formula  case  method  remark  weakest principal silicon-29 hyperfine coupling [MHz]  ²⁹Si principal hyperfine coupling constant (intermediate in magnitude) [MHz]  ²⁹Si A-tensor eigenvalue of greatest magnitude [MHz]
diamond cubic silicon  complex formed by Al on a lattice site and N on a lattice site, charge -1, spin 1/2, about Cs symmetry, nucleus: Si with 4 Si at 2.33 to 2.35 Å, 2.33 Å from the atom with the most spin  HSE06 hybrid DFT  the isotropic part lacks core polarization  8.50  10.7  12.2
4H-silicon carbide  complex formed by an O-on-C substitution and a vacancy on the Si sublattice, 4H polytype, charge 0, spin 1, on the hexagonal site of C and the quasi-cubic site of Si, about Cs symmetry, nucleus: Si with 4 C at 1.82 to 1.90 Å, 1.82 Å from the atom with the most spin, mean of 2 alike, the lower in isotropic coupling's size of 2 such  HSE06 hybrid DFT  the isotropic part lacks core polarization  11.6  12.4  13.1
low quartz (silica)  S-on-O substitution, charge +1, spin 1/2, about C1 symmetry, nucleus: Si with 3 O at 1.58 to 1.59 Å and 1 S at 2.17 Å, 2.17 Å from the atom with the most spin, mean of 2 alike  HSE06 hybrid DFT  the isotropic part lacks core polarization  19.8  19.9  21.3